r²SCAN gives an iron interstitial in monoclinic HfO₂ [P2₁/c] (net spin moment: 3 μB for charge +1, 2 μB for charge 0) (remark: the carrier changes its orbital on the way; one vibration describes it poorly; from an extrapolated curve; such barriers missed their lab check, and real ones can be far lower) an E_b,n (classical, CC diagram, q = +1 before capture) of 0.02 eV.
PBEsol on HSE06 geometries predicts that a defect pair of a substitutional nitrogen impurity at the oxygen site and a copper interstitial in corundum (Al₂O₃) (charge -1, spin 1/2, about C1 symmetry, nucleus: O with 4 Al at 1.87 to 1.99 Å, 1.91 Å from the atom with the most spin) (remark: this charge is never the stable one) has an a_iso(¹⁷O) of -30.9 MHz, a uniaxial hyperfine constant b of the oxygen-17 nucleus (A∥ = a + 2b) of -1.52 MHz, a ¹⁷O quadrupole coupling constant of 2.63 MHz and a spin density integrated over the atom's Voronoi cell of 0.014 electrons.
r²SCAN predicts that the (001) surface plane of titanium silicide (TiSi₂) [Cmcm] (C49 structure, axes a < c < b, 17.8 Å slab, relaxed in the 1×1 cell, cut between atomic planes 1.78 Å apart, with Ti and Si outermost on both sides, for the Si atom 0.11 Å below the outermost atom) has a z − z_bulk (z along the outward surface normal) of -0.01 angstrom, a lateral displacement relative to the bulk-terminated position of 0.01 angstrom, a Bader charge of -0.46 e and a minimum Si-Si distance of 2.443 angstrom.
r2SCAN-D4/SMD//B3LYP-D4 gives the aqueous cleavage of the Si-O bond of SiF3-OAl(OH)3⁻ (a cluster model of a silicate of Al) by acid hydrolysis with H3O⁺ (explicit solvation by 3 further H2O, 1 mol dm⁻³ etchant, by an associative mechanism) (remark: this method missed its lab check; the metal has fewer neighbors than in many solids, so may react far more easily than its film; the metal may hold too few waters; forms with a further bridge, which can be much lower, were left out) a maximum Gibbs energy rise from the reactants or any minimum to a later transition state at 25 °C of 42.6 kJ mol⁻¹ and a log₁₀(k_TST/s⁻¹) per bond (25 °C, [etchant] = 1 M) of 5.3.
r2SCAN+rVV10//rev-vdW-DF2 predicts that the reaction AlClF2* → AlClF* + F* on Al/Ru-terminated RuAl(110) (remark: this method puts whole depositions too far uphill; the slab's lower magnetic state isn't used) has a ΔE_r (each adsorbed species calculated separately) of 0.64 eV.
optB88-vdW//rev-vdW-DF2 gives Al(CH3) adsorbed on Al-terminated γ-TiAl(110) precovered with 11.0 C per nm² (1.37 nm² cell) (remark: the same calculation in rev-vdW-DF2 missed its lab check on clean surfaces; the surface itself rearranges; the layer rearranges into a lower form than its reference; may include a further rebuilding of the surface) a formation energy referenced to solid Al and gas-phase CH₄ and H₂ of -0.95 eV and a shift in adsorption energy vs. the clean surface (positive if weaker) of -0.60 eV.
rev-vdW-DF2//r2SCAN+rVV10 gives the etch step *W + *OH + HBr(g) → *W-Br + H2O(g) (HBr turning OH into H2O; once the site has reacted with 1 HBr) on clean (001) facet of m-WO₃ (1.08 nm² slab cell) (remark: not checked against measurements; a better way to the gas may need less; a higher saddle may lie on the way; no saddle was found) an overall barrier including desorption (largest rise from any state to a later one) of 1.02 eV.
TASK predicts that the H interstitial at SiO₂/polar GaN interfaces (1.6 Å into the amorphous SiO2 from interface 1, the Ga face, (0001), of GaN against SiO2, bonded to 1 O at charge +1, bonded to 1 Ga at charge -1) (remark: one site in one model; the H stays a proton, with its electrons on the stack's own atoms; the same calculation in HSE06 missed its lab check) has an effective U for charge state 0 of -1.32 eV.
RPBE//rev-vdW-DF2 gives the elementary step N₂H₄* → NH₂NH* + H* on Br-covered Mo(321) with 6.3 preadsorbed Br atoms per nm² (slab cell with a surface area of 1.11 nm²) (remark: not checked against measurements) a ΔE_r (each adsorbed species calculated separately) of -0.71 eV.
r2SCAN+rVV10//rev-vdW-DF2 gives Ru(acac)2(CO)2 adsorbed on Ru(10-15) precovered with 5.9 Si per nm² (1.69 nm² cell, acac: acetylacetonate) (remark: the same calculation in rev-vdW-DF2 missed its lab check on clean surfaces; an adsorbed state may be short-lived; the clean surface was searched harder than the layer) a shift in adsorption energy vs. the clean surface (positive if weaker) of 1.88 eV.
HSE gives a defect pair of a silicon-on-hafnium antisite defect and a missing hafnium atom in hafnon (HfSiO₄) (energetically preferred configuration in each charge state) (remark: not checked against measurements) a V_rel (q = -1, E_F = VBM) of 7.4 Å^3 and a ΔV_rel (q = -1, E_F = E_C) of 3.4 Å^3.
r2SCAN ΔSCF gives a defect pair of a substitutional aluminum impurity at the titanium site and a missing oxygen atom in rutile TiO₂ (charge +1, atom: O with 1 Al at 1.87 Å and 2 Ti at 1.93 to 1.98 Å, 1.9 Å from the defect) (remark: such values missed their lab check) an E_B(O 1s) − E_B(O 1s, perfect crystal) of 0.04 eV, an initial-state term of ΔE_B(O 1s) (defective minus perfect crystal) of -0.22 eV and a ΔE_B(O 1s) due to final-state effects (vs. the pristine host) of 0.26 eV.
RPBE//rev-vdW-DF2 predicts that the reaction Al(dmap)(CH3)* → Al(dmap)* + CH3* on Al-terminated Ni2Al3(10-11) (dmap: 1-dimethylamino-2-propoxide) has a barrier height from the adsorbed reactant to the transition state of 0.88 eV.
r2SCAN+rVV10 predicts that perovskite BaZrO₃ with 1 Zr replaced by Nb and 1 O by N in a supercell of 8 formula units (lowest-energy config. found, stress = 0, SG P4, pseudocubic a ≤ b ≤ c) (remark: not checked against measurements) has a cell length a of 4.178 angstrom, a b of 4.178 angstrom, a length of lattice vector c of 4.202 angstrom, a cell volume divided by the number of formula units of 73.36 Å^3 and an avg. ∠M–X–M (X = anion linking MX₆ octahedra) of 177.2 degrees.
r2SCAN ΔSCF predicts that an O atom (of a hydroxyl; neighbours Zn at 2.03 Å (which has 4 O), Zn at 2.12 Å (5 O), In at 2.37 Å (5 O); H at 0.968 Å; 0.97 Å from the defect) at interstitial H (charge -1; as a hydroxyl; nearest metals Zn at 2.5 Å, Zn at 2.6 Å, In at 2.8 Å, Ga at 2.9 Å and Zn at 3.1 Å) in low-density amorphous InGaZnO₄ (5.24 g/cm³) (remark: a learned potential made the glass; the structure isn't a minimum in HSE06; metals trap two of the electrons, and in HSE06 such forms are almost never as stable as charge +1; without the cell's charged background, about 0.2 eV higher per unit of positive charge) has an O 1s BE shift vs. mean O BE of the defect-free film of 1.62 eV.
r²SCAN gives an interstitial Zn atom in OSG (SiCOH) with two methyl groups per three Si atoms (total charge 0, sample mean over the set of cells) (remark: the glass is a bond-switching model) a Zn Bader charge, transition-state configuration of migration of 0.30 e and a distortion energy of the amorphous matrix at the saddle point for migration of 2.09 eV.